{"formula": "ordered CuIn0.5Al1.5", "sg": "Fmm2", "case": "(110) slab, 4.4 Å thick film", "xc": "PW91", "remark": "doubtful", "density of states within about 0.2 eV of the Fermi energy [states/eV per atom]": 0.401}
{"formula": "PdNi", "sg": "R-3m", "case": "(11-20) slab, 8.0 Å thick film", "xc": "PBEsol", "density of states within about 0.2 eV of the Fermi energy [states/eV per atom]": 1.651, "electron spin polarization in an energy window around E_F [%]": -80.48, "max. atomic spin moment m_s [Bohr magnetons]": 0.959}
{"formula": "Fe3CoB2", "sg": "Fmm2", "case": "(110) surface, 8.8 Å film", "xc": "LDA", "remark": "doubtful", "density of states within about 0.2 eV of the Fermi energy [states/eV per atom]": 0.811}
{"formula": "zinc-blende Sn0.5Ge0.5", "xc": "PBE", "remark": "doubtful", "density of states within about 0.2 eV of the Fermi energy [states/eV per atom]": 0.058}
{"formula": "MgAgN", "sg": "Pnma", "case": "(010) surface, 7.1 Å film", "xc": "PBEsol", "remark": "doubtful", "density of states within about 0.2 eV of the Fermi energy [states/eV per atom]": 0.183}
{"formula": "CaBe2Ge2", "sg": "P4/nmm", "case": "(100) slab, 6.0 Å thick film", "xc": "PW91", "density of states within about 0.2 eV of the Fermi energy [states/eV per atom]": 0.396}
{"formula": "MnPdGe", "sg": "P-62m", "case": "(10-10) slab, 16.0 Å thick film", "xc": "PBE", "density of states within about 0.2 eV of the Fermi energy [states/eV per atom]": 0.411, "electron spin polarization in an energy window around E_F [%]": -29.00, "max. atomic spin moment m_s [Bohr magnetons]": 3.462}
{"formula": "Ag3Sn", "sg": "Pmmn", "xc": "PBE", "density of states within about 0.2 eV of the Fermi energy [states/eV per atom]": 0.268}
{"formula": "V3B2", "sg": "P4/mbm", "xc": "PBE", "density of states within about 0.2 eV of the Fermi energy [states/eV per atom]": 0.360}
{"formula": "Rh (rhodium metal)", "case": "slab model of the (111) surface, about 11 Å thick, with iridium in place of the outermost rhodium", "xc": "LDA", "density of states within about 0.2 eV of the Fermi energy [states/eV per atom]": 1.326}
{"formula": "TiSi (titanium monosilicide)", "sg": "Cmmm", "case": "(010) slab, 10.3 Å thick film", "xc": "PBEsol", "density of states within about 0.2 eV of the Fermi energy [states/eV per atom]": 0.722}
{"formula": "Ni2CuSn", "sg": "Ama2", "case": "(100) surface, 6.4 Å film", "xc": "PBE", "density of states within about 0.2 eV of the Fermi energy [states/eV per atom]": 0.672}
{"formula": "MgPb2", "sg": "P-6m2", "xc": "PBEsol", "density of states within about 0.2 eV of the Fermi energy [states/eV per atom]": 0.485}
{"formula": "Fe (iron)", "sg": "Fd-3m", "case": "(001) slab, 4.4 Å thick film", "xc": "PBE", "density of states within about 0.2 eV of the Fermi energy [states/eV per atom]": 1.212, "electron spin polarization in an energy window around E_F [%]": -39.01, "max. atomic spin moment m_s [Bohr magnetons]": 2.899}
{"formula": "Ag", "sg": "Fm-3m", "case": "(001) surface, 4.1 Å film", "xc": "PBEsol", "density of states within about 0.2 eV of the Fermi energy [states/eV per atom]": 0.330}
{"formula": "ScHfSi", "sg": "P6_3/mmc", "xc": "PBEsol", "density of states within about 0.2 eV of the Fermi energy [states/eV per atom]": 0.968}
{"formula": "RuRh2Co2", "sg": "I4/mmm", "case": "(110) slab, 3.7 Å thick film", "xc": "PBEsol", "density of states within about 0.2 eV of the Fermi energy [states/eV per atom]": 1.476, "electron spin polarization in an energy window around E_F [%]": -36.28, "max. atomic spin moment m_s [Bohr magnetons]": 1.940}
{"formula": "α-Ti", "sg": "P63/mmc", "case": "(0001) surface, 9.2 Å film", "xc": "PBEsol", "density of states within about 0.2 eV of the Fermi energy [states/eV per atom]": 1.667}
{"formula": "ordered TiGe0.5Si1.5", "sg": "C2", "case": "(100) slab, 4.2 Å thick film", "xc": "PBE", "density of states within about 0.2 eV of the Fermi energy [states/eV per atom]": 0.630}
{"formula": "SrGaAl", "case": "slab model of the (11-20) surface, with a thickness of about 11 Å", "xc": "PBEsol", "density of states within about 0.2 eV of the Fermi energy [states/eV per atom]": 0.902}
{"formula": "cubic zirconium carbide", "case": "(001) slab, 14.0 Å thick film", "xc": "LDA", "density of states within about 0.2 eV of the Fermi energy [states/eV per atom]": 0.164}
{"formula": "rock-salt hafnium nitride", "sg": "Fm-3m", "case": "(001) slab, 4.5 Å thick film", "xc": "PBE", "density of states within about 0.2 eV of the Fermi energy [states/eV per atom]": 0.471}
{"formula": "O'3-NaNiO2", "sg": "C2/m", "case": "(100) surface, 10.0 Å film", "xc": "vdW-DF-cx", "remark": "doubtful", "density of states within about 0.2 eV of the Fermi energy [states/eV per atom]": 0.234, "electron spin polarization in an energy window around E_F [%]": -42.66}
{"formula": "CSi2", "sg": "P-3m1", "case": "(10-10) slab, 5.5 Å thick film", "xc": "PBEsol", "density of states within about 0.2 eV of the Fermi energy [states/eV per atom]": 0.320}